When cubic Bi₆NdBa [Fm3̄m] is calculated with PBEsol, quasi-harmonic to first order, the PBEsol coefficient of linear thermal expansion (CLTE) at room temperature, averaged over the three axes is 23.0 10⁻⁶/K and the Grüneisen γ (PBEsol, 300 K) is 2.69.
We ran PBEsol, quasi-harmonic to first order on hexagonal MoZrP [P6̄2m] and found that its PBEsol coefficient of linear thermal expansion (CLTE) at room temperature, averaged over the three axes is 6.5 10⁻⁶/K, its PBEsol mean coefficient of linear thermal expansion (CLTE) between 300 and 1000 K is 7.1 10⁻⁶/K, its Grüneisen γ (PBEsol, 300 K) is 1.72 and its PBEsol thermal pressure coefficient at room temperature is 4.10 MPa/K.
We ran PBEsol, quasi-harmonic to first order on YAu2Si2 [I4/mmm] and found that its PBEsol coefficient of linear thermal expansion (CLTE) at room temperature, averaged over the three axes is 13.2 10⁻⁶/K, its PBEsol mean coefficient of linear thermal expansion (CLTE) between 300 and 1000 K is 13.8 10⁻⁶/K and its Grüneisen γ (PBEsol, 300 K) is 2.33.
When cubic Rh₈Mg₅As₃ [Pm3̄m] is calculated with PBEsol, quasi-harmonic to first order, the PBEsol coefficient of linear thermal expansion (CLTE) at room temperature, averaged over the three axes is 13.9 10⁻⁶/K, the PBEsol mean coefficient of linear thermal expansion (CLTE) between 300 and 1000 K is 14.6 10⁻⁶/K, the Grüneisen γ (PBEsol, 300 K) is 2.32 and the PBEsol thermal pressure coefficient at room temperature is 6.40 MPa/K.
We ran PBEsol, quasi-harmonic to first order on monoclinic NbSb₂ [C2/m] and found that its PBEsol coefficient of linear thermal expansion (CLTE) at room temperature, averaged over the three axes is 7.9 10⁻⁶/K, its PBEsol mean coefficient of linear thermal expansion (CLTE) between 300 and 1000 K is 8.2 10⁻⁶/K and its Grüneisen γ (PBEsol, 300 K) is 1.40.
When hexagonal Ir₃TmB₂ [P6/mmm] is calculated with PBEsol, quasi-harmonic to first order, the PBEsol coefficient of linear thermal expansion (CLTE) at room temperature, averaged over the three axes is 8.5 10⁻⁶/K, the PBEsol mean coefficient of linear thermal expansion (CLTE) between 300 and 1000 K is 9.4 10⁻⁶/K, the Grüneisen γ (PBEsol, 300 K) is 2.46 and the PBEsol thermal pressure coefficient at room temperature is 6.80 MPa/K.
When CaAu2Si2 [I4/mmm] is calculated with PBEsol, quasi-harmonic to first order, the PBEsol coefficient of linear thermal expansion (CLTE) at room temperature, averaged over the three axes is 14.8 10⁻⁶/K, the PBEsol mean coefficient of linear thermal expansion (CLTE) between 300 and 1000 K is 15.6 10⁻⁶/K, the Grüneisen γ (PBEsol, 300 K) is 2.18 and the PBEsol thermal pressure coefficient at room temperature is 4.55 MPa/K.
We ran PBEsol, quasi-harmonic to first order on cubic AlMoTi₂ [Fm3̄m] and found that its PBEsol coefficient of linear thermal expansion (CLTE) at room temperature, averaged over the three axes is 7.3 10⁻⁶/K, its PBEsol mean coefficient of linear thermal expansion (CLTE) between 300 and 1000 K is 7.9 10⁻⁶/K and its Grüneisen γ (PBEsol, 300 K) is 1.41.
When AuCu3-type Tl₃Tb is calculated with PBEsol, quasi-harmonic to first order, the PBEsol coefficient of linear thermal expansion (CLTE) at room temperature, averaged over the three axes is 20.2 10⁻⁶/K, the Grüneisen γ (PBEsol, 300 K) is 2.13 and the PBEsol thermal pressure coefficient at room temperature is 3.46 MPa/K.
We ran PBEsol, quasi-harmonic to first order on Ac4Ir3 [I-43d] and found that its PBEsol coefficient of linear thermal expansion (CLTE) at room temperature, averaged over the three axes is 12.5 10⁻⁶/K, its PBEsol mean coefficient of linear thermal expansion (CLTE) between 300 and 1000 K is 12.7 10⁻⁶/K, its Grüneisen γ (PBEsol, 300 K) is 1.80 and its PBEsol thermal pressure coefficient at room temperature is 2.72 MPa/K.
We ran PBEsol, quasi-harmonic to first order on Ac4Sn3 [I-43d] and found that its PBEsol coefficient of linear thermal expansion (CLTE) at room temperature, averaged over the three axes is 11.0 10⁻⁶/K, its PBEsol mean coefficient of linear thermal expansion (CLTE) between 300 and 1000 K is 10.8 10⁻⁶/K, its Grüneisen γ (PBEsol, 300 K) is 1.28 and its PBEsol thermal pressure coefficient at room temperature is 1.46 MPa/K.
When tetragonal BiZnNa [P4/nmm] is calculated with PBEsol, quasi-harmonic to first order, the PBEsol coefficient of linear thermal expansion (CLTE) at room temperature, averaged over the three axes is 29.1 10⁻⁶/K and the Grüneisen γ (PBEsol, 300 K) is 1.48.
When rhombohedral LaLiI₂ [R3̄m] is calculated with PBEsol, quasi-harmonic to first order, the PBEsol coefficient of linear thermal expansion (CLTE) at room temperature, averaged over the three axes is 27.2 10⁻⁶/K and the Grüneisen γ (PBEsol, 300 K) is 1.94.
We ran PBEsol, quasi-harmonic to first order on rhombohedral MgLi₄P₂ [R3m] and found that its PBEsol coefficient of linear thermal expansion (CLTE) at room temperature, averaged over the three axes is 24.4 10⁻⁶/K, its Grüneisen γ (PBEsol, 300 K) is 1.47 and its PBEsol thermal pressure coefficient at room temperature is 3.40 MPa/K.
We ran PBEsol, quasi-harmonic to first order on tetragonal AlNdSi [I4₁md] and found that its PBEsol coefficient of linear thermal expansion (CLTE) at room temperature, averaged over the three axes is 9.7 10⁻⁶/K, its PBEsol mean coefficient of linear thermal expansion (CLTE) between 300 and 1000 K is 10.5 10⁻⁶/K and its Grüneisen γ (PBEsol, 300 K) is 1.45.
We ran PBEsol, quasi-harmonic to first order on orthorhombic Bi₃Ba₂ [Immm] and found that its PBEsol coefficient of linear thermal expansion (CLTE) at room temperature, averaged over the three axes is 18.6 10⁻⁶/K, its Grüneisen γ (PBEsol, 300 K) is 1.81 and its PBEsol thermal pressure coefficient at room temperature is 2.00 MPa/K.
We ran PBEsol, quasi-harmonic to first order on hexagonal GaZrScN [P6₃mc] and found that its PBEsol coefficient of linear thermal expansion (CLTE) at room temperature, averaged over the three axes is 7.7 10⁻⁶/K, its PBEsol mean coefficient of linear thermal expansion (CLTE) between 300 and 1000 K is 8.5 10⁻⁶/K and its Grüneisen γ (PBEsol, 300 K) is 1.33.
When tetragonal Ag₂CuY₂ [I4/mmm] is calculated with PBEsol, quasi-harmonic to first order, the PBEsol coefficient of linear thermal expansion (CLTE) at room temperature, averaged over the three axes is 14.3 10⁻⁶/K, the PBEsol mean coefficient of linear thermal expansion (CLTE) between 300 and 1000 K is 14.6 10⁻⁶/K, the Grüneisen γ (PBEsol, 300 K) is 1.73 and the PBEsol thermal pressure coefficient at room temperature is 3.49 MPa/K.
When NaCl-type ScS is calculated with PBEsol, quasi-harmonic to first order, the PBEsol coefficient of linear thermal expansion (CLTE) at room temperature, averaged over the three axes is 12.5 10⁻⁶/K, the PBEsol mean coefficient of linear thermal expansion (CLTE) between 300 and 1000 K is 13.7 10⁻⁶/K, the Grüneisen γ (PBEsol, 300 K) is 1.83 and the PBEsol thermal pressure coefficient at room temperature is 4.02 MPa/K.
When BaAu2Si2 [I4/mmm] is calculated with PBEsol, quasi-harmonic to first order, the PBEsol coefficient of linear thermal expansion (CLTE) at room temperature, averaged over the three axes is 16.4 10⁻⁶/K, the PBEsol mean coefficient of linear thermal expansion (CLTE) between 300 and 1000 K is 17.0 10⁻⁶/K, the Grüneisen γ (PBEsol, 300 K) is 2.27 and the PBEsol thermal pressure coefficient at room temperature is 4.35 MPa/K.
We ran PBEsol, quasi-harmonic to first order on B31 NiSi and found that its PBEsol coefficient of linear thermal expansion (CLTE) at room temperature, averaged over the three axes is 9.3 10⁻⁶/K, its PBEsol mean coefficient of linear thermal expansion (CLTE) between 300 and 1000 K is 10.4 10⁻⁶/K and its Grüneisen γ (PBEsol, 300 K) is 1.62. As measured, NiSi (Pnma) has a linear thermal expansion coefficient of 12 10⁻⁶/K (approximate average for polycrystalline thin film).
We ran PBEsol, quasi-harmonic to first order on DyPd2Sn [P63/mmc] and found that its PBEsol coefficient of linear thermal expansion (CLTE) at room temperature, averaged over the three axes is 11.7 10⁻⁶/K, its PBEsol mean coefficient of linear thermal expansion (CLTE) between 300 and 1000 K is 12.0 10⁻⁶/K, its Grüneisen γ (PBEsol, 300 K) is 2.01 and its PBEsol thermal pressure coefficient at room temperature is 4.19 MPa/K.
When tetragonal AlYb₂Ge₂ [P4/mbm] is calculated with PBEsol, quasi-harmonic to first order, the PBEsol coefficient of linear thermal expansion (CLTE) at room temperature, averaged over the three axes is 15.2 10⁻⁶/K, the PBEsol mean coefficient of linear thermal expansion (CLTE) between 300 and 1000 K is 15.8 10⁻⁶/K, the Grüneisen γ (PBEsol, 300 K) is 1.59 and the PBEsol thermal pressure coefficient at room temperature is 3.19 MPa/K.
We ran PBEsol, quasi-harmonic to first order on B19 PtMo and found that its PBEsol coefficient of linear thermal expansion (CLTE) at room temperature, averaged over the three axes is 6.7 10⁻⁶/K, its PBEsol mean coefficient of linear thermal expansion (CLTE) between 300 and 1000 K is 7.0 10⁻⁶/K, its Grüneisen γ (PBEsol, 300 K) is 2.24 and its PBEsol thermal pressure coefficient at room temperature is 6.00 MPa/K.
We ran PBEsol, quasi-harmonic to first order on LaTcSi3 [I4mm] and found that its PBEsol coefficient of linear thermal expansion (CLTE) at room temperature, averaged over the three axes is 8.5 10⁻⁶/K, its PBEsol mean coefficient of linear thermal expansion (CLTE) between 300 and 1000 K is 9.2 10⁻⁶/K, its Grüneisen γ (PBEsol, 300 K) is 1.37 and its PBEsol thermal pressure coefficient at room temperature is 2.85 MPa/K.
When cubic TcTa [Pm3̄m] is calculated with PBEsol, quasi-harmonic to first order, the PBEsol coefficient of linear thermal expansion (CLTE) at room temperature, averaged over the three axes is 4.9 10⁻⁶/K, the PBEsol mean coefficient of linear thermal expansion (CLTE) between 300 and 1000 K is 5.2 10⁻⁶/K and the Grüneisen γ (PBEsol, 300 K) is 1.64.
When tetragonal Cu₂CaSi₂ [I4/mmm] is calculated with PBEsol, quasi-harmonic to first order, the PBEsol coefficient of linear thermal expansion (CLTE) at room temperature, averaged over the three axes is 13.3 10⁻⁶/K, the PBEsol mean coefficient of linear thermal expansion (CLTE) between 300 and 1000 K is 14.3 10⁻⁶/K, the Grüneisen γ (PBEsol, 300 K) is 1.66 and the PBEsol thermal pressure coefficient at room temperature is 3.96 MPa/K.
We ran PBEsol, quasi-harmonic to first order on rhombohedral Zr₃C₂ [R3̄c] and found that its PBEsol coefficient of linear thermal expansion (CLTE) at room temperature, averaged over the three axes is 5.7 10⁻⁶/K, its PBEsol mean coefficient of linear thermal expansion (CLTE) between 300 and 1000 K is 6.8 10⁻⁶/K, its Grüneisen γ (PBEsol, 300 K) is 1.38 and its PBEsol thermal pressure coefficient at room temperature is 3.12 MPa/K.
When NbBO4 [I41/amd] is calculated with PBEsol, quasi-harmonic to first order, the PBEsol coefficient of linear thermal expansion (CLTE) at room temperature, averaged over the three axes is 3.3 10⁻⁶/K, the PBEsol mean coefficient of linear thermal expansion (CLTE) between 300 and 1000 K is 4.8 10⁻⁶/K and the Grüneisen γ (PBEsol, 300 K) is 0.89.
We ran PBEsol, quasi-harmonic to first order on cubic InSm₃C [Pm3̄m] and found that its PBEsol coefficient of linear thermal expansion (CLTE) at room temperature, averaged over the three axes is 8.4 10⁻⁶/K, its PBEsol mean coefficient of linear thermal expansion (CLTE) between 300 and 1000 K is 8.9 10⁻⁶/K and its Grüneisen γ (PBEsol, 300 K) is 1.16.
When cubic Zr₂CuSe₄ [Fd3̄m] is calculated with PBEsol, quasi-harmonic to first order, the PBEsol coefficient of linear thermal expansion (CLTE) at room temperature, averaged over the three axes is 8.6 10⁻⁶/K, the PBEsol mean coefficient of linear thermal expansion (CLTE) between 300 and 1000 K is 9.2 10⁻⁶/K, the Grüneisen γ (PBEsol, 300 K) is 1.21 and the PBEsol thermal pressure coefficient at room temperature is 2.15 MPa/K.
We ran PBEsol, quasi-harmonic to first order on cubic Hg₄SbTe₃ [P4̄3m] and found that its PBEsol coefficient of linear thermal expansion (CLTE) at room temperature, averaged over the three axes is 6.3 10⁻⁶/K, its PBEsol mean coefficient of linear thermal expansion (CLTE) between 300 and 1000 K is 6.8 10⁻⁶/K, its Grüneisen γ (PBEsol, 300 K) is 0.65 and its PBEsol thermal pressure coefficient at room temperature is 0.79 MPa/K.